First-principles data

Within HSE06 on r2SCAN geometries, a Ga atom (bonded to 4 O; 2.66 Å from the defect) at an O vacancy (charge +2; the missing O was bonded to 3 Ga; nearest metals Ga at 2.4 Å, Ga at 2.5 Å, Ga at 2.7 Å, Ga at 3.1 Å and Ga at 3.7 Å) in non-crystalline Ga2O3 (remark: such values missed their lab check; a learned potential made the glass; includes a lasting rearrangement of the glass) is found to have a ⁷¹Ga quadrupolar coupling constant C_Q of -14.5 MHz.
Within harmonic transition-state theory on r2SCAN+rVV10//rev-vdW-DF2, CoH(PF3)4(ads) → CoH(PF3)3(ads) + PF3(ads) on CoSi2(111) (Si termination, Cl precoverage 5.4 nm⁻²) (lateral cell area: 1.49 nm²) (remark: the same calculation in rev-vdW-DF2 missed its lab check on clean surfaces' barriers; the barrier may be too high, as the path starts above the reactants' lowest state; only an estimate, as no saddle converged; may be too fast, as any rise to the separated fragments isn't counted) is found to have a log10 of the forward rate constant in s⁻¹ at 200 °C of -11.2, a log10 of the forward rate constant in s⁻¹ at 300 °C of -7.0, a log10 of the forward rate constant in s⁻¹ at 400 °C of -4.0 and a log10(reaction probability per collision from the gas) at 300 °C, site blocking by the layer ignored of -17.6.
Co on Ti's site in anatase TiO2 (space group I41/amd) (charge +2, spin 3/2, about C1 symmetry, nucleus: O with 1 Co at 1.76 Å and 2 Ti at 2.02 to 2.08 Å, 1.76 Å from the atom with the most spin) was studied in HSE06 (remark: a lower, rearranged state exists), where its ¹⁷O isotropic hyperfine coupling constant equals -7.01 MHz, its anisotropic part b of the ¹⁷O hyperfine interaction (A∥ = a_iso + 2b) equals -13.7 MHz, its eQV_zz/h at the ¹⁷O nucleus equals -4.19 MHz, its electric field gradient asymmetry parameter equals 0.36, its integrated spin magnetization in the atom's Voronoi volume equals 0.212 electrons and its s-orbital spin population in the atom's PAW sphere equals 0.004 electrons.
Within r²SCAN, Ge segregated to the coincidence interface between Mo(001) and TiN(001) (solute substitution for Mo at a distance of 1.6 Å from the interface plane, one solute per 0.79 nm², 8:9 surface-cell coincidence, 45° rotation, strain on TiN -0.7% and -0.7%) (remark: not checked against measurements; an idealized interface, with no sites tried inside the TiN) is found to have a segregation energy ΔE_seg from a bulk Mo substitutional site (negative if bound) of -1.21 eV.
Within r²SCAN, an isolated [2-1-10] nanowire with a diameter of 0.65 nm, made of vanadium disilicide (space group P6_222) (12-atom V4Si8 repeat unit, axial transport at 300 K) (remark: not checked against measurements; partly reconstructed from the ideal cut; magnetic here, unlike the bulk, perhaps spuriously; functionals differ widely on its moments; another spin state competes) is found to have a ballistic Landauer conductance of 1.49 G₀, a ballistic conductance per unit area of 0.349 ×10¹⁵ S/m², a Sharvin conductance per unit area relative to the bulk value of 0.856, a bulk-normalized conductivity (CRTA, same τ as bulk) of 1.52 and a ratio of majority-spin to total ballistic conductance of 66 %.
gaseous GeBr3 (name: tribromogermyl radical) was studied in G0W0@ωB97X-D3(BJ)//ωB97X-D3(BJ) (remark: not checked against measurements), where its vertical ionization energy from occupied level 7 (counted from the HOMO, degenerate levels as one) equals 12.5 eV, its vertical ionization energy from occupied level 8 (counted from the HOMO, degenerate levels as one) equals 13.0 eV, its vertical ionization energy from occupied level 9 (counted from the HOMO, degenerate levels as one) equals 13.4 eV, its vertical ionization energy from occupied level 10 (counted from the HOMO, degenerate levels as one) equals 17.1 eV, its vertical ionization energy from occupied level 11 (counted from the HOMO, degenerate levels as one) equals 17.6 eV and its vertical ionization energy from occupied level 12 (counted from the HOMO, degenerate levels as one) equals 24.3 eV.
A surface F atom (bonded to Al, and to Si of the adsorbate; 0.1 Å above the adsorbate-free surface's top heavy atom) beside reacted SiMe3Cl (split into C3H9Si (on F) and Cl (on Al)) on F-covered AlN(0001) (3 F per 4 topmost Al) (surface coverage 1.00 nm⁻²) was studied in r2SCAN ΔSCF on r2SCAN+rVV10 geometries (remark: its lab check passed, but had no case like this; the slab has an unscreened polarization field; the slab's own field lowers the top's lines by roughly 0.55 eV against the substrate's; other products may be lower), where its EB(F 1s) (adsorbate-free surface E_vac = 0, calibrated to one experimental line) equals 693.22 eV.
Within GGA-PBEsol, a supported Ru_6 cluster on bare m-WO3(001) (putative global minimum, unreacted with the surface) (remark: the same calculation in r2SCAN+rVV10 missed its lab check; an atom lies within the surface) is found to have a single-atom removal energy, referenced to an isolated adatom on the surface of 2.01 eV.